Computed values

W in Pm-3n, no. 223, single dysprosium impurity atom | r2SCAN | ΔH_sol(Dy on W site) 2.50 eV | ΔH_sol(Dy on W site) at saturation 2.50 eV | volume change per Dy atom substituting for W 6.7 Å³